An In atom (bonded to 5 O at 2.06 to 2.34 Å) in amorphous InGaZnO$_4$ generated with a cooling rate of 3 K/ps (pristine, quenched model 5) was studied in LAK on r2SCAN geometries (remark: such values missed their lab check, which had only other elements; a learned potential made the glass), where its quadrupole coupling C_Q of ¹¹⁵In equals 383 MHz.